Computed values

Calculations on the gas-phase dissociative electron attachment e⁻ + pyrimidine → C4H3N2 (SMILES [c]1cncnc1) + H⁻ with ωB97M-V//ωB97X-D3(BJ) (remark: not checked against measurements) yield a thermochemical reaction threshold ΔE(0 K) of 4.17 eV.
With B2GP-PLYP-D3(BJ)//ωB97X-D3(BJ), we obtain for the gas-phase ion-pair formation e⁻ + NbCl4(SMe) → NbCl4⁺ + SMe⁻ + e⁻ (remark: not checked against measurements) a thermochemical reaction threshold ΔE(0 K) of 8.19 eV.
With CCSD(T)//ωB97X-D3(BJ), we obtain for the gas-phase ion-pair formation e⁻ + CoClBr → CoCl⁺ + Br⁻ + e⁻ (remark: not checked against measurements) a thermochemical reaction threshold ΔE(0 K) of 9.12 eV.
Calculations on the gas-phase ion-pair formation e⁻ + Al(NEt2) → Al⁻ + NEt2⁺ (rearranged) + e⁻ with r2SCAN-D4//ωB97X-D3(BJ) (remark: not checked against measurements) yield a thermochemical reaction threshold ΔE(0 K) of 8.15 eV.